| Crystal | Symmetry | Functional | E_form [eV/atom] |
|---|---|---|---|
| ClF·HF | P2₁ | rev-vdW-DF2 | -1.00 |
| Ba₃HfSe₅ | P4/mbm | r2SCAN meta-GGA | -2.10 |